Simulation summary

HSE06 run on AlBN2 in Pmn21, No. 31 finished: calculated E_g = 5.66 eV
optB88-vdW run on KInO2 in R-3m, No. 166 (remark: without LO-TO splitting) finished: highest optical phonon frequency at Γ = 474 cm⁻¹
HSE06 run on InGaAl2P4 in P-42m finished: calculated E_g = 2.33 eV
HSE06 run on Sr2EuCaMg2 in I4/mmm (remark: not the ground state) finished: calculated E_g = 0.00 eV